## La7Ir2Te2 in Imm2, neutral Te-on-Ir antisite, 33-atom cell, from the pure elements
GGA-PBEsol results
formation energy E_f: -1.14 eV

## MnNi6Zn in P-6m2, neutral interstitial H (H_i), 24-atom simulation cell, with respect to the elemental phases
r²SCAN results
formation energy E_f: -0.03 eV

## YSc5InN7 in Cm, neutral N vacancy defect (Vac_N) (site 7 of 7), 28-atom simulation cell, with respect to the elemental phases
LDA results
remark: doubtful: it includes the strain energy of another functional's geometry
formation energy E_f: 4.07 eV

## TiSn2PtS8 in P2/m, neutral interstitial H (H_i), 24-atom simulation cell, with respect to the elemental phases
PET-MAD-S 1.6 (machine-learned potential) results
remark: doubtful: it includes the strain energy of another functional's geometry
formation energy E_f: 0.38 eV

## Mo6PtGa in Pm-3, neutral Pt vacancy, 32-atom cell, from the pure elements
optB88-vdW results
remark: doubtful: it includes the strain energy of another functional's geometry
formation energy E_f: 3.64 eV

## Ca3Pt7Al2 in C2/m, neutral Ca vacancy defect (Vac_Ca) (16-fold site), 36-atom simulation cell, with respect to the elemental phases
r2SCAN+SOC results
remark: doubtful: it includes the strain energy of another functional's geometry
formation energy E_f: 2.61 eV

## W2S2SeTe in P3m1, neutral S vacancy defect (Vac_S) (site 2 of 4), 36-atom simulation cell, with respect to the elemental phases
MACE-MPA-0 (machine-learned potential) results
remark: doubtful: it includes the strain energy of another functional's geometry
formation energy E_f: 3.03 eV

## Cr4Hf2Ge5 in Ibam, neutral Cr-on-Hf antisite, 44-atom cell, from the pure elements
r²SCAN results
remark: doubtful
formation energy E_f: -0.87 eV

## Y2Sc2BBr5 in C2/m, neutral antisite Sc on the Y sublattice (Sc_Y), 30-atom simulation cell, with respect to the elemental phases
LDA results
remark: doubtful: it includes the strain energy of another functional's geometry
formation energy E_f: 0.32 eV

## Fe3Pt4PdNi4 in Pm, neutral Ni vacancy defect (Vac_Ni) (next to 4 Fe, 2 Ni, 2 Pd and 4 Pt), 24-atom simulation cell, with respect to the elemental phases
r²SCAN results
formation energy E_f: 1.38 eV

## Lu4Se3S in Pm-3m, neutral antisite S on the Se sublattice (S_Se), 32-atom simulation cell, with respect to the elemental phases
GGA-PBEsol results
formation energy E_f: -0.78 eV

## PtAu3 in C2/m, neutral Pt vacancy, 32-atom cell, Pt-rich
r2SCAN+SOC results
remark: doubtful: it includes the strain energy of another functional's geometry
formation energy E_f: 0.53 eV

## Sc8C3Se4O in R-3m, neutral Sc vacancy defect (Vac_Sc) (next to 2 C and 1 O), 32-atom simulation cell, with respect to the elemental phases
optB88-vdW results
remark: doubtful: it includes the strain energy of another functional's geometry
formation energy E_f: 3.52 eV

## TiRh2Al in I4/mmm, neutral Rh vacancy, 32-atom cell, from the pure elements
PET-OMAD-S (machine-learned potential) results
formation energy E_f: 2.52 eV

## Ta3V4Sn in P4/mmm, neutral Sn vacancy, 32-atom cell, from the pure elements
r2SCAN+SOC results
remark: doubtful: it includes the strain energy of another functional's geometry
formation energy E_f: 4.33 eV

## Hf8C5N3 in R-3m, neutral Hf vacancy defect (Vac_Hf) (next to 4 C and 2 N), 32-atom simulation cell, with respect to the elemental phases
SCAN+rVV10 results
remark: doubtful: it includes the strain energy of another functional's geometry
formation energy E_f: 6.80 eV

## Sr2CaCu2 in P4/mbm, neutral antisite Sr on the Ca sublattice (Sr_Ca), 30-atom simulation cell, with respect to the elemental phases
r2SCAN+SOC results
remark: doubtful: it includes the strain energy of another functional's geometry
formation energy E_f: 0.13 eV

## TaWGeSi3 in P4mm, neutral Si vacancy defect (Vac_Si) (next to 1 Ge, 4 Si, 1 Ta and 4 W), 24-atom simulation cell, with respect to the elemental phases
PET-OMAD-S (machine-learned potential) results
formation energy E_f: 2.89 eV

## Zr2Pd9Ge in P4/mmm, neutral antisite Ge on the Pd sublattice (Ge_Pd) (site 2 of 4), 24-atom simulation cell, with respect to the elemental phases
HSE06 results
remark: doubtful: it includes the strain energy of another functional's geometry
formation energy E_f: 2.07 eV

## Pd2Ag5 in P-1, neutral Ag vacancy defect (Vac_Ag) (next to 6 Ag and 6 Pd), 28-atom supercell, Ag-rich conditions
HSE06 results
remark: doubtful: it includes the strain energy of another functional's geometry
formation energy E_f: 1.21 eV

## NiPS in Pca21, neutral Ni vacancy, 24-atom cell, from the pure elements
HSE06 results
remark: doubtful: it includes the strain energy of another functional's geometry
formation energy E_f: 2.14 eV

## Sn2HgS3 in I4/mmm, neutral S-on-Sn antisite, 30-atom cell, from the pure elements
HSE06 results
remark: doubtful: it includes the strain energy of another functional's geometry
formation energy E_f: 1.79 eV

## NaHgF3 in R3c, neutral antisite Na on the Hg sublattice (Na_Hg), 40-atom simulation cell, with respect to the elemental phases
r2SCAN+D4 results
formation energy E_f: -1.46 eV

## Hf4VC5 in I4/mmm, neutral antisite vanadium on the Hf sublattice (site 1 of 2), 50-atom simulation cell, with respect to the elemental phases
MACE-MPA-0 (machine-learned potential) results
formation energy E_f: 1.70 eV

## CaSn2S5 in Pmmn, neutral S vacancy defect (Vac_S) (4-fold site), 32-atom simulation cell, with respect to the elemental phases
rVV10 results
formation energy E_f: 1.73 eV

## Sc3SnCN in P-3m1, neutral antisite Sc on the Sn sublattice (Sc_Sn), 36-atom simulation cell, with respect to the elemental phases
SCAN+rVV10 results
remark: doubtful: it includes the strain energy of another functional's geometry
formation energy E_f: 1.34 eV

## NaCdSb in P4/nmm, neutral antisite Cd on the Sb sublattice (Cd_Sb), 24-atom simulation cell, with respect to the elemental phases
PET-MAD-S 1.6 (machine-learned potential) results
formation energy E_f: 1.61 eV

## Mg3Y3PtPd2 in P31m, neutral Mg-on-Pd antisite, 54-atom cell, from the pure elements
HSE06 results
remark: doubtful: it includes the strain energy of another functional's geometry
formation energy E_f: 2.71 eV

## MgCoNi2C in P4/mmm, neutral antisite Co on the Ni sublattice (Co_Ni), 30-atom simulation cell, with respect to the elemental phases
AM05 results
remark: doubtful: it includes the strain energy of another functional's geometry
formation energy E_f: 0.15 eV

## Sc2Bi2Sb2Te9, neutral antisite Sb on the Te sublattice (Sb_Te) (site 8 of 9) in a sheet, 30-atom simulation cell, with respect to the elemental phases
r2SCAN+rVV10+SOC results
remark: doubtful: it includes the strain energy of another functional's geometry
formation energy E_f: 0.96 eV

## Sc5Sb4Se in Immm, neutral Sc self-interstitial (Sc_i), 30-atom simulation cell, with respect to the elemental phases
MS1 results
remark: doubtful: it includes the strain energy of another functional's geometry
formation energy E_f: 3.16 eV

## Li2TlAlSe4 in I-4, neutral Li vacancy defect (Vac_Li) (site 2 of 2), 32-atom simulation cell, with respect to the elemental phases
GGA-PBEsol results
formation energy E_f: 3.26 eV